1. In3P2As in Cm, -3% biaxial strain parallel to (001): PET-OMat-S+D3(BJ) (machine-learned potential) energy relative to the unstrained cell 17.48 meV/atom, mean in-plane stress, positive in tension -3.580 GPa
2. body-centered tetragonal ZnO, uniaxially strained by +1% along [001]: PBE energy relative to the unstrained cell 0.614 meV/atom, uniaxial stress, positive in tension 1.227 GPa
3. SnSi3C2Ge2 in Pmm2, +2% biaxial strain parallel to (001): MACE-MPA-0 (machine-learned potential) (remark: doubtful: it relaxed to a cell whose proportions differ from the given one's by over 8%) energy relative to the unstrained cell 4.224 meV/atom, mean in-plane stress, positive in tension 2.013 GPa
4. Ag-Ga-Sn compound Ag6GaSn in Pmm2, -1.5% biaxial strain parallel to (001): PET-MAD-S 1.6 (machine-learned potential) energy relative to the unstrained cell 2.546 meV/atom, mean in-plane stress, positive in tension -1.553 GPa
5. Ti-Ta-W compound TiTaW in Imma, uniaxially strained by -1.2% along [001]: EAM (force field) energy relative to the unstrained cell 1.279 meV/atom, uniaxial stress, positive in tension -1.858 GPa
6. WMoO6 (tungsten molybdenum oxide) in Amm2, +2.4% [100]/[010] shear strain: PBEsol energy relative to the unstrained cell 1.549 meV/atom, shear stress 1.481 GPa
7. RbLaZr2O6 (rubidium lanthanum zirconium oxide) in Amm2, +1.6% biaxial strain parallel to (001): PET-MAD-S 1.6 (machine-learned potential) energy relative to the unstrained cell 6.916 meV/atom, mean in-plane stress, positive in tension 4.725 GPa
8. MnVO4 (manganese vanadium oxide) in Pmn21, +6.75% [100]/[001] shear strain: PET-OMat-S (machine-learned potential) energy relative to the unstrained cell 8.952 meV/atom, shear stress 3.776 GPa
9. Co-Ag compound CoAg in P-6m2, uniaxially strained by -2% along [11-20]: MACE-MPA-0 (machine-learned potential) energy relative to the unstrained cell 3.050 meV/atom, uniaxial stress, positive in tension -3.467 GPa
10. NbTi3O8 (niobium titanium oxide) in Immm, -1% biaxial strain parallel to (001): GFN1-xTB (tight binding) energy relative to the unstrained cell 1.894 meV/atom, mean in-plane stress, positive in tension -3.514 GPa
11. Rb4AgFeF8 (rubidium silver iron fluoride) in C2/m, +2% [010] uniaxial strain, lateral dimensions fixed: SevenNet-l3i5 (machine-learned potential) (remark: not the ground state) energy relative to the unstrained cell 1.623 meV/atom, uniaxial stress, positive in tension 1.255 GPa
12. Ga3PAs2 in P3m1, -3% [1-100] uniaxial strain, lateral dimensions fixed: MACE-MPA-0 (machine-learned potential) energy relative to the unstrained cell 8.179 meV/atom, uniaxial stress, positive in tension -3.890 GPa